Computed values

amorphous InGaZnO4, O atom (bonded to 1 In, 1 Ga and 1 Zn; 2.47 Å from the defect) at interstitial H (charge -1; as a hydroxyl; nearest metals Zn at 2.4 Å, Zn at 2.5 Å, In at 2.6 Å, Zn at 3.0 Å and Ga at 3.4 Å) | LAK on r²SCAN geometries (remark: such values missed their lab check; a learned potential made the glass; metals trap two of the electrons, and in HSE06 such forms are almost never as stable as charge +1) | quadrupole coupling C_Q of ¹⁷O: 4.30 MHz